DFT results

- boron nitride (BN) in P-6m2, no. 187, -3% (0001) biaxial strain: rev-vdW-DF2 (remark: doubtful) hole mass (harmonic mean over directions) 0.875 m_e
- LaHO2 in P21/m, no. 11, under biaxial strain of -4.5% in the (001) plane, other dimensions fixed: PBE+D3 hole mass (harmonic mean over directions) 3.025 m_e